Computed values

Calculations on MnAlF5 (manganese aluminum fluoride) in No. 71 (+2.4% biaxial strain in the (100) plane) with DFT (LDA) yield a net magnetic moment μ of 0.7 μB per atom.
Calculations on OsAlCl6 (osmium aluminum chloride) in No. 166 (on the lattice of OsTlCl6) with MVS yield a net magnetic moment μ of 0.1 μB per atom.
With DFT (LDA), we obtain for RuCu2Ag intermetallic in No. 216 a net magnetic moment μ of 0.3 μB per atom.
With hybrid DFT (HSE06), we obtain for Co4Al3Si (cobalt aluminum silicide) in No. 123 a net magnetic moment μ of 0.3 μB per atom.
With PBEsol+SOC, we obtain for CoCu2 intermetallic in No. 12 (on the lattice of IrCu2) a net magnetic moment μ of 0.6 μB per atom.
Calculations on FeGa2Al6 intermetallic in No. 189 with DFT (r2SCAN) yield a net magnetic moment μ of 0.0 μB per atom.
With MS1, we obtain for Zr6Cr3IrPt2 intermetallic in No. 65 a net magnetic moment μ of 0.2 μB per atom.
Calculations on CoNiAg4 intermetallic in No. 123 (on the lattice of CoNiCu4) with DFT (LDA) yield a net magnetic moment μ of 0.2 μB per atom.